Simulation summary

Calculations on rocksalt dysprosium arsenide with MS2 yield an energy of formation of -1.6 eV per atom. Experiment gives it a formation enthalpy of -78.1 kcal/mol (NaCl structure).